According to HSEsol, the (0 1 0) Cu2Ag2TeO6 surface (#12) (t_film = 8.8 Å) (remark: not the ground state) has a calculated Eg of 2.05 eV.

According to HSE, Cu2GeTe3 (#8) has a calculated Eg of 0.00 eV.